Computed values

## Hf6PtAu (Pm-3, cubic)
r²SCAN results
stiffness coefficient c11: 254 GPa
stiffness coefficient c12: 89.7 GPa
stiffness coefficient c44: 38.9 GPa

## La6Ru2RhPt (R3, rhombohedral)
r²SCAN results
stiffness coefficient c15: -1.5 GPa